DFT results

RbDyZnTe₃ [Cmcm]
functional: r2SCAN+rVV10
Rb root mean square displacement (1D RMSD) at 0 K: 0.057 angstrom
Dy root mean square displacement (1D RMSD) at 0 K: 0.039 angstrom
Zn root mean square displacement (1D RMSD) at 0 K: 0.051 angstrom
Te root mean square displacement (1D RMSD) at 0 K: 0.041 angstrom

manganese aluminate spinel
functional: r2SCAN+U
Mn root mean square displacement (1D RMSD) at 0 K: 0.040 angstrom
Al root mean square displacement (1D RMSD) at 0 K: 0.043 angstrom
O root mean square displacement (1D RMSD) at 0 K: 0.050 angstrom

lithium rubidium sulfate [P2₁/c]
functional: r2SCAN meta-GGA
Rb root mean square displacement (1D RMSD) at 0 K: 0.054 angstrom
Li root mean square displacement (1D RMSD) at 0 K: 0.082 angstrom
S root mean square displacement (1D RMSD) at 0 K: 0.047 angstrom
O root mean square displacement (1D RMSD) at 0 K: 0.072 angstrom

PrRu₂P₂ [I4/mmm]
functional: r2SCAN meta-GGA
Pr root mean square displacement (1D RMSD) at 0 K: 0.037 angstrom
Ru root mean square displacement (1D RMSD) at 0 K: 0.036 angstrom
P root mean square displacement (1D RMSD) at 0 K: 0.047 angstrom

Na₂Ti₂As₂O [I4/mmm]
functional: r2SCAN meta-GGA
Na root mean square displacement (1D RMSD) at 0 K: 0.070 angstrom
Ti root mean square displacement (1D RMSD) at 0 K: 0.045 angstrom
As root mean square displacement (1D RMSD) at 0 K: 0.041 angstrom
O root mean square displacement (1D RMSD) at 0 K: 0.057 angstrom

ZnInAlO₄ [Cmcm]
functional: r2SCAN meta-GGA
Zn root mean square displacement (1D RMSD) at 0 K: 0.043 angstrom
In root mean square displacement (1D RMSD) at 0 K: 0.032 angstrom
Al root mean square displacement (1D RMSD) at 0 K: 0.043 angstrom
O root mean square displacement (1D RMSD) at 0 K: 0.054 angstrom

La2OSe2 [Pnma]
functional: r2SCAN+rVV10
La root mean square displacement (1D RMSD) at 0 K: 0.036 angstrom
O root mean square displacement (1D RMSD) at 0 K: 0.059 angstrom
Se root mean square displacement (1D RMSD) at 0 K: 0.044 angstrom

Ba₂TiOF₆ [Cc]
functional: r2SCAN meta-GGA
Ba root mean square displacement (1D RMSD) at 0 K: 0.038 angstrom
Ti root mean square displacement (1D RMSD) at 0 K: 0.041 angstrom
O root mean square displacement (1D RMSD) at 0 K: 0.064 angstrom
F root mean square displacement (1D RMSD) at 0 K: 0.067 angstrom

Sc₄OsCl₄ [C2/c]
functional: r2SCAN meta-GGA
Sc root mean square displacement (1D RMSD) at 0 K: 0.046 angstrom
Os root mean square displacement (1D RMSD) at 0 K: 0.028 angstrom
Cl root mean square displacement (1D RMSD) at 0 K: 0.056 angstrom

α-magnesium pyrovanadate
functional: r2SCAN meta-GGA
Mg root mean square displacement (1D RMSD) at 0 K: 0.051 angstrom
V root mean square displacement (1D RMSD) at 0 K: 0.038 angstrom
O root mean square displacement (1D RMSD) at 0 K: 0.058 angstrom

Sr₂ZnSbP [P2₁/m]
functional: r2SCAN+rVV10
Sr root mean square displacement (1D RMSD) at 0 K: 0.046 angstrom
Zn root mean square displacement (1D RMSD) at 0 K: 0.049 angstrom
Sb root mean square displacement (1D RMSD) at 0 K: 0.042 angstrom
P root mean square displacement (1D RMSD) at 0 K: 0.053 angstrom

Y₂Co(SO₄)₂(TeO₃)₂ [P1̄]
functional: r2SCAN+U
Y root mean square displacement (1D RMSD) at 0 K: 0.037 angstrom
Co root mean square displacement (1D RMSD) at 0 K: 0.041 angstrom
Te root mean square displacement (1D RMSD) at 0 K: 0.035 angstrom
S root mean square displacement (1D RMSD) at 0 K: 0.042 angstrom
O root mean square displacement (1D RMSD) at 0 K: 0.062 angstrom

Mn₂VO₅ [C2/c]
functional: r2SCAN+U
Mn root mean square displacement (1D RMSD) at 0 K: 0.043 angstrom
V root mean square displacement (1D RMSD) at 0 K: 0.037 angstrom
O root mean square displacement (1D RMSD) at 0 K: 0.061 angstrom

CsAgF₃ [I4/mcm]
functional: r2SCAN meta-GGA
Cs root mean square displacement (1D RMSD) at 0 K: 0.045 angstrom
Ag root mean square displacement (1D RMSD) at 0 K: 0.039 angstrom
F root mean square displacement (1D RMSD) at 0 K: 0.072 angstrom

PtBe₅ [F4̄3m]
functional: r2SCAN meta-GGA
Pt root mean square displacement (1D RMSD) at 0 K: 0.026 angstrom
Be root mean square displacement (1D RMSD) at 0 K: 0.063 angstrom

BaPo [Fm-3m]
functional: r2SCAN+rVV10
Ba root mean square displacement (1D RMSD) at 0 K: 0.042 angstrom
Po root mean square displacement (1D RMSD) at 0 K: 0.039 angstrom

Ca₂(O₂)Br₃ [C2/m]
functional: r2SCAN+rVV10
Ca root mean square displacement (1D RMSD) at 0 K: 0.058 angstrom
O root mean square displacement (1D RMSD) at 0 K: 0.075 angstrom
Br root mean square displacement (1D RMSD) at 0 K: 0.051 angstrom

V₅Al₂C₃ [R3̄m]
functional: r2SCAN meta-GGA
V root mean square displacement (1D RMSD) at 0 K: 0.035 angstrom
Al root mean square displacement (1D RMSD) at 0 K: 0.050 angstrom
C root mean square displacement (1D RMSD) at 0 K: 0.049 angstrom

Sc₃S [Cmcm]
functional: r2SCAN meta-GGA
Sc root mean square displacement (1D RMSD) at 0 K: 0.047 angstrom
S root mean square displacement (1D RMSD) at 0 K: 0.052 angstrom

La₃Ni₂B₂N₃ [I4/mmm]
functional: r2SCAN meta-GGA
La root mean square displacement (1D RMSD) at 0 K: 0.033 angstrom
Ni root mean square displacement (1D RMSD) at 0 K: 0.041 angstrom
B root mean square displacement (1D RMSD) at 0 K: 0.059 angstrom
N root mean square displacement (1D RMSD) at 0 K: 0.061 angstrom

Sr₂Mn₃(HPO₄)₂(PO₄)₂ [P2₁/c]
functional: r2SCAN+U
Sr root mean square displacement (1D RMSD) at 0 K: 0.044 angstrom
Mn root mean square displacement (1D RMSD) at 0 K: 0.046 angstrom
H root mean square displacement (1D RMSD) at 0 K: 0.121 angstrom
P root mean square displacement (1D RMSD) at 0 K: 0.042 angstrom
O root mean square displacement (1D RMSD) at 0 K: 0.062 angstrom

Ba5Dy8Zn4O21 [I4/m]
functional: r2SCAN meta-GGA
Ba root mean square displacement (1D RMSD) at 0 K: 0.037 angstrom
Dy root mean square displacement (1D RMSD) at 0 K: 0.029 angstrom
Zn root mean square displacement (1D RMSD) at 0 K: 0.040 angstrom
O root mean square displacement (1D RMSD) at 0 K: 0.058 angstrom

SrCo₃(P₂O₇)₂ [P2₁/c]
functional: r2SCAN+U
Sr root mean square displacement (1D RMSD) at 0 K: 0.043 angstrom
Co root mean square displacement (1D RMSD) at 0 K: 0.042 angstrom
P root mean square displacement (1D RMSD) at 0 K: 0.040 angstrom
O root mean square displacement (1D RMSD) at 0 K: 0.057 angstrom

AlWO₄ [Cmmm]
functional: r2SCAN+U
Al root mean square displacement (1D RMSD) at 0 K: 0.043 angstrom
W root mean square displacement (1D RMSD) at 0 K: 0.027 angstrom
O root mean square displacement (1D RMSD) at 0 K: 0.051 angstrom